Calculated properties

Cu<sub>2</sub>InAlO<sub>4</sub> (space group #10), (100) biaxial strain, ε = -1%; SevenNet-l3i5 (machine-learned potential); strain energy per atom 1.649 meV per atom; average in-plane stress (σ<sub>xx</sub> + σ<sub>yy</sub>)/2 (tensile > 0) -2.156 GPa
InGaSSe, atomically thin sheet, in-plane strain: +1.5%, biaxial; PET-OMAD-S (machine-learned potential); strain energy per atom 2.717 meV per atom; mean normal membrane stress (tension positive) 0.573 N/m
t-HfO<sub>2</sub>, under uniaxial strain of -1.6% in the [110] direction; PBEsol; strain energy per atom 4.269 meV per atom; tension-positive uniaxial stress -7.617 GPa
Ge<sub>2</sub>SiN<sub>4</sub> (space group #227), (001) biaxial strain, ε = -1.5%; PET-OMat-S (machine-learned potential); strain energy per atom 6.573 meV per atom; average in-plane stress (σ<sub>xx</sub> + σ<sub>yy</sub>)/2 (tensile > 0) -7.532 GPa